Q: What does HSE06 on r2SCAN geometries give for an H atom (neighbours Ga at 1.53 Å (which has 3 O), In at 2.32 Å (6 O); nearest O at 2.26 and 2.78 Å) at interstitial H (charge -1; as H on metal; nearest metals Ga at 1.5 Å, In at 2.3 Å, Ga at 3.4 Å, Ga at 3.7 Å and Zn at 3.8 Å) in amorphous In-Ga-Zn oxide (In:Ga:Zn = 3:2:1) (remark: such values missed their lab check, which had only other elements; a learned potential made the glass; usually not the lowest form at this charge; includes a lasting rearrangement of the glass)?
A: The ²H quadrupole coupling constant C_Q is 0.087 MHz and the EFG asymmetry parameter η is 0.12.

Q: What does HSE06 on r2SCAN geometries give for an H atom (neighbours Ga at 1.55 Å (which has 3 O), Zn at 2.06 Å (4 O); nearest O at 2.30 and 2.46 Å) at interstitial H (charge -1; as H on metal; nearest metals Ga at 1.5 Å, Zn at 2.1 Å, Ga at 2.5 Å, Ga at 2.8 Å and Ga at 2.9 Å) in non-crystalline Ga-Zn oxide of metal composition Ga:Zn = 5:1 (remark: such values missed their lab check, which had only other elements; a learned potential made the glass; usually not the lowest form at this charge)?
A: The ²H quadrupole coupling constant C_Q is 0.088 MHz and the EFG asymmetry parameter η is 0.06.

Task: estimate the HSE06 on r2SCAN geometries result for an H atom (of a hydroxyl; nearest O at 0.972 and 2.23 Å; its O has Zn at 1.97 Å (which has 4 O), Zn at 2.13 Å (5 O), In at 2.41 Å (6 O)) at interstitial H (charge -1; as a hydroxyl; nearest metals Zn at 2.5 Å, Zn at 2.5 Å, In at 2.7 Å, In at 2.9 Å and Zn at 3.0 Å) in non-crystalline In-Zn oxide of metal composition In:Zn = 1:2 (remark: such values missed their lab check, which had only other elements; a learned potential made the glass; it may ionize in a larger cell; metals trap two of the electrons, and in HSE06 such forms are almost never as stable as charge +1; includes a lasting rearrangement of the glass).
Answer: ²H quadrupole coupling constant C_Q 0.282 MHz and EFG asymmetry parameter η 0.03

Q: What does LAK on r2SCAN geometries give for an H atom (neighbours In at 1.88 Å (which has 4 O), In at 1.95 Å (5 O); nearest O at 2.62 and 2.66 Å) at an O vacancy holding one H (charge +1; as H on metal; the missing O was bonded to 3 In; nearest metals In at 2.1 Å, In at 2.2 Å, In at 2.5 Å, Zn at 3.1 Å and Zn at 3.1 Å) in non-crystalline In-Zn oxide of metal composition In:Zn = 2:1 (remark: such values missed their lab check, which had only other elements; a learned potential made the glass)?
A: The ²H quadrupole coupling constant C_Q is 0.041 MHz and the EFG asymmetry parameter η is 0.76.